Q: What does LDA give for a two-dimensional crystal of W$_{2}$Te$_{3}$S?
A: The computed smallest direct gap is 1.268 eV.

Task: estimate the PBE result for GeSi$_{7}$ in P-43m, No. 215 (-3.6% biaxial strain in the (001) plane, other dimensions held).
Answer: lowest optical phonon at the zone centre (negative if imaginary) 92.77 cm⁻¹

Q: What does RPBE give for Al$_{2}$Co in P-3m1, No. 164?
A: The lowest optical phonon at the zone centre (negative if imaginary) is 59.94 cm⁻¹.

Q: What does PBE+U give for Sr3NiVO7 in I4mm?
A: The formation energy is -2.56 eV per atom.